DFT results

1. WReS3Se, sheet, +3% uniaxial strain in its plane, at right angles to a shortest lattice vector, other dimensions held: DFT (PBE) (remark: doubtful: the cell may not be fully relaxed) work function Φ 4.03 eV